DFT results

With r²SCAN, we obtain for CaMgAgAuGa in C2221 a lowest optical phonon at the zone centre (negative if imaginary) of 34.83 cm⁻¹. With LDA, we obtain for In4P2AsSb in P3m1 a lowest optical phonon at the zone centre (negative if imaginary) of 30.52 cm⁻¹. With MACE-MPA-0 (machine-learned potential), we obtain for MoTiSiC3 in P3m1 a lowest optical phonon at the zone centre (negative if imaginary) of 72.21 cm⁻¹. With PET-OMat-S (machine-learned potential), we obtain for MoNi3 in Pmmm (on the lattice of MoPt3) a lowest optical phonon at the zone centre (negative if imaginary) of -68.65 cm⁻¹. Calculations on RuRh3Al4 in P4/mmm with GGA-PBEsol yield a lowest optical phonon at the zone centre (negative if imaginary) of 97.48 cm⁻¹. Calculations on K2CaH3F in Immm (-1% biaxial strain in the (001) plane) with PET-MAD-S 1.6 (machine-learned potential) yield a lowest optical phonon at the zone centre (negative if imaginary) of 60.28 cm⁻¹. With SevenNet-l3i5 (machine-learned potential), we obtain for Hf3C2N in I4/mmm a lowest optical phonon at the zone centre (negative if imaginary) of 111.6 cm⁻¹. With GFN1-xTB (tight binding), we obtain for SnGe in C2/m a lowest optical phonon at the zone centre (negative if imaginary) of 35.16 cm⁻¹.